Simulation summary

* GaN(0001) with an overlayer of HfO2, O atom (bonded to 5 Hf at 2.14 to 2.74 Å; 3.2 Å into the amorphous HfO2 from the interface at the N face (000-1) of GaN) in a stack: HSE06 ΔSCF (remark: atoms' shifts narrowly missed their lab check; one small model of the interface) E_B − ⟨E_B⟩ for O 1s (average taken inside the amorphous HfO2) -0.26 eV
* monoclinic zirconia in P2_1/c, molybdenum dopant on a zirconium site (MoZr), charge +2, atom: O with 1 Mo at 1.83 Å and 2 Zr at 2.25 to 2.31 Å, 1.8 Å from the defect: PBEsol ΔSCF on r²SCAN geometries (remark: such values missed their lab check) O 1s core-level shift relative to the same site in the perfect crystal 1.28 eV, O 1s core-level binding energy shift relative to the average over O sites in the perfect crystal 1.05 eV
* amorphous In-Ga oxide (In:Ga = 1:2), O atom (neighbours Ga at 1.81 Å (which has 4 O), In at 2.10 Å (6 O), In at 2.11 Å (6 O); 3.83 Å from the defect) at an O vacancy (charge +2; the missing O was bonded to 1 In and 2 Ga; nearest metals Ga at 1.8 Å, Ga at 2.2 Å, In at 2.7 Å, Ga at 3.5 Å and Ga at 3.5 Å): HSE06 ΔSCF on r²SCAN geometries (remark: not checked against measurements; a learned potential made the glass; includes a lasting rearrangement of the glass; without the cell's charged background, about 0.2 eV higher per unit of positive charge) XPS chemical shift ΔE_b of the O 1s level relative to its mean in the defect-free film -0.51 eV
* GaN(0001) with an overlayer of Al2O3, O atom (bonded to 1 H at 0.97 Å and 2 Al at 1.85 to 2.05 Å; bonded to the added H; 3.9 Å into the amorphous Al2O3 from the interface at the N face (000-1) of GaN) at interstitial H (charge +1; 3.5 Å into the amorphous Al2O3 from the interface at the N face (000-1) of GaN) in a stack: HSE06 ΔSCF (remark: atoms' shifts narrowly missed their lab check; one small model of the interface; the glass has partly ordered; includes a wider rearrangement of the stack) defect-induced shift in the O 1s binding energy of the same atom 1.75 eV
* SiO2 on strained Si0.5Ge0.5(001) lattice-matched in plane to Si, O atom (bonded to 2 Si at 1.57 to 1.75 Å with an angle of 136°; 2.3 Å from the defect's centre; 3.1 Å into the amorphous SiO2 from the interface) at interstitial H (charge -1; 4.5 Å into the amorphous SiO2 from the interface) in a stack: HSE06 ΔSCF (remark: atoms' shifts narrowly missed their lab check; one small model of the interface; the alloy is an ordered stand-in) O 1s CLS vs. mean BE inside defect-free a-SiO2 -2.71 eV
* Si(100)-(2×1), with one Cl on each dimer atom, O atom (bonded to 2 Si of the surface) of reacted H2O2 (split into H2O (with no bond to the surface) and O (on Si)), coverage 0.85 per nm²: PBEsol ΔSCF on r²SCAN+rVV10 geometries (remark: not checked against measurements; other products may be lower) O 1s XPS chemical shift vs. O bonded to both H and O in the free H2O2 molecule -3.99 eV
* amorphous oxide with a metal composition of In:Ga:Zn = 2:2:1, O atom (of a hydroxyl; neighbours Ga at 1.83 Å (which has 4 O), In at 2.18 Å (5 O); H at 0.986 Å; 0.99 Å from the defect) at interstitial H (charge +1; as a hydroxyl; nearest metals Ga at 2.3 Å, Ga at 2.5 Å, Zn at 2.6 Å, In at 2.7 Å and Zn at 3.2 Å): LAK ΔSCF on r²SCAN geometries (remark: a learned potential made the glass; without the cell's charged background, about 0.2 eV higher per unit of positive charge) XPS chemical shift ΔE_b of the O 1s level relative to its mean in the defect-free film 1.59 eV
* SiO2 on strained Si0.75Ge0.25(110) lattice-matched in plane to Si, added O atom (bonded to 2 Si at 1.61 to 1.62 Å with an angle of 136°; 0.3 Å into the Si0.75Ge0.25 from the interface) at interstitial O (charge 0; 0.3 Å into the Si0.75Ge0.25 from the interface) in a stack: r²SCAN ΔSCF on HSE06 geometries (remark: atoms' shifts narrowly missed their lab check; one small model of the interface; includes this model's interface dipole) O 1s CLS vs. mean BE inside defect-free a-SiO2 -1.16 eV
* amorphous InGaZnO4 (cooled at 3 K/ps), O atom (neighbours Ga at 1.94 Å (which has 5 O), Zn at 2.01 Å (4 O), In at 2.06 Å (4 O); 2.79 Å from the defect) at an O vacancy (charge 0; the missing O was bonded to 1 Ga and 2 Zn; nearest metals Ga at 1.4 Å, Zn at 1.8 Å, Zn at 1.9 Å, Ga at 2.9 Å and Ga at 3.0 Å): r²SCAN ΔSCF (remark: not checked against measurements; a learned potential made the glass) XPS chemical shift ΔE_b of the O 1s level relative to its mean in the defect-free film -0.78 eV
* SiO2 on Si(001) under 1.5% biaxial tension, O atom (bonded to 2 Si at 1.63 to 1.68 Å with an angle of 121°; 3.3 Å from the defect's centre; 0.5 Å into the Si from the interface) at a Si dangling bond (backed by three Si, a model of the Pb1 centre) (charge 0; spin moment 1 μB; 1.1 Å into the Si from the interface) in a stack: PBEsol ΔSCF on HSE06 geometries (remark: atoms' shifts narrowly missed their lab check; one small model of the interface; the mean of any spin-split line) defect-induced shift in the O 1s binding energy of the same atom -0.02 eV
* a-InZnO (In:Zn = 1:3), O atom (of those within 4 Å) whose 1s level changes most at an O vacancy (charge 0): HSE06 ΔSCF on r²SCAN geometries (remark: not checked against measurements; a learned potential made the glass; most sites may ionize in a larger cell; some sites aren't minima in HSE06; some sites include a lasting rearrangement of the glass) average O 1s binding energy shift of the 3 O atoms coordinated by 4 Zn, with respect to the O average in the defect-free film -0.02 eV
* pristine ruthenium (0001) substrate, O atom (bonded to C, and to Ru of the surface; one of 2 alike) of intact adsorbed RuCpEt(CO)2, surface coverage 0.99 nm⁻²: PBEsol ΔSCF on r²SCAN+rVV10 geometries (remark: not checked against measurements; at best metastable, as a reacted form is lower) core-level O 1s binding-energy shift (relative to O bonded to C in gaseous RuCpEt(CO)2, after adding the adsorbate-free surface's work function) -2.62 eV
* monoclinic hafnium oxide in P2_1/c, nitrogen dopant on an oxygen site neighboring a hydrogen interstitial (N_O–H_i), charge +2, on the O site with 3 Hf at 2.04 to 2.14 Å, atom: O with 1 N at 1.49 Å and 3 Hf at 2.21 to 2.26 Å, 1.5 Å from the defect: HSE06 ΔSCF on r²SCAN geometries (remark: such values missed their lab check) O 1s core-level shift relative to the same site in the perfect crystal 2.99 eV, O 1s core-level binding energy shift relative to the average over O sites in the perfect crystal 2.74 eV
* Al2O3 on the In-terminated InP(001) surface, O atom (bonded to 3 Al at 1.76 to 1.94 Å; 5.8 Å into the amorphous Al2O3 from the interface) in a stack: PBEsol ΔSCF on HSE06 geometries (remark: atoms' shifts narrowly missed their lab check; one small model of the interface) E_B − ⟨E_B⟩ for O 1s (average taken inside the amorphous Al2O3) 0.09 eV, initial-state O 1s CLS (vs. a-Al2O3 interior average) -0.05 eV, final-state part of the O 1s CLS (vs. a-Al2O3 interior mean) 0.14 eV
* amorphous Al2O3 on amorphous InGaZnO4, O atom (bonded to 2 Al at 1.70 to 1.75 Å and 1 In at 2.15 Å; 0.5 Å into the amorphous InGaZnO4 from the interface) in a stack: r²SCAN ΔSCF on HSE06 geometries (remark: atoms' shifts narrowly missed their lab check; one small model of the interface) E_B − ⟨E_B⟩ for O 1s (average taken inside the amorphous InGaZnO4) -0.10 eV
* La-incorporated HfO2/SiO2 on Si(001), O atom (bonded to 1 Si at 1.63 Å, 1 Hf at 2.22 Å and 1 La at 2.63 Å; 0.4 Å into the amorphous SiO2 from the SiO2/HfO2 interface nearest the channel's lower face) in a stack: r²SCAN ΔSCF on HSE06 geometries (remark: atoms' shifts narrowly missed their lab check; one small model of the interface) shift in oxygen 1s binding energy from the average for atoms inside the amorphous SiO2 layer atop the channel -1.19 eV